## cubic MgRbF3
r2SCAN meta-GGA results
magnetization M: 0.00 μB/atom

## ZrSeS in P3m1
r2SCAN meta-GGA results
magnetization M: 0.00 μB/atom

## Ca4Bi2Te3Cl2 in P-3m1
optB86b-vdW results
magnetization M: 0.00 μB/atom

## HfCdF6 in Fm-3m
r2SCAN meta-GGA results
magnetization M: 0.00 μB/atom

## PbReO4I in P3m1
r²SCAN+rVV10 results
magnetization M: 0.00 μB/atom

## Cd2BaLi3 in P6/mmm
DFT (PBEsol) results
magnetization M: 0.00 μB/atom

## BaGeTe2 in R-3m
r2SCAN meta-GGA results
magnetization M: 0.00 μB/atom

## GaPtO2 in R-3m
r²SCAN+rVV10 results
magnetization M: 0.00 μB/atom

## HgKSb in P-6m2
r²SCAN+rVV10 results
magnetization M: 0.00 μB/atom

## BCN in Imm2
r²SCAN+rVV10 results
magnetization M: 0.00 μB/atom

## SnAu2MgS4 in I-42m
r²SCAN+rVV10 results
magnetization M: 0.00 μB/atom

## plumboselite (Pb3O5Se) in Cmc21
r²SCAN+rVV10 results
magnetization M: 0.00 μB/atom

## SnTiF6 in Fm-3m
r2SCAN meta-GGA results
magnetization M: 0.00 μB/atom

## Ir3Ni2Y in P6/mmm
r2SCAN meta-GGA results
magnetization M: 0.00 μB/atom

## Pb2BaCl3F3 in P-62m
HSE06 hybrid DFT results
magnetization M: 0.00 μB/atom

## GaZn3Li2 in P63/mmc
r2SCAN meta-GGA results
magnetization M: 0.00 μB/atom

## Sn3Ba in Pm-3m
r2SCAN meta-GGA results
magnetization M: 0.00 μB/atom

## ilmenite-type SnMnO3 in R-3
r²SCAN+U results
magnetization M: 0.00 μB/atom

## AlSi2O5(OH) in P-1
r²SCAN+rVV10 results
magnetization M: 0.00 μB/atom

## Pb2C2O4Cl2 in C2/m
r2SCAN meta-GGA results
magnetization M: 0.00 μB/atom

## BiMnCs in P4/nmm
r²SCAN+rVV10 results
magnetization M: 0.00 μB/atom

## Pb3BaSe4 in I4/mmm
r²SCAN+rVV10 results
magnetization M: 0.00 μB/atom

## AlHgS2 in C2/m
r²SCAN+D4 results
magnetization M: 0.00 μB/atom

## BaPdAs in P63/mmc
r2SCAN meta-GGA results
magnetization M: 0.00 μB/atom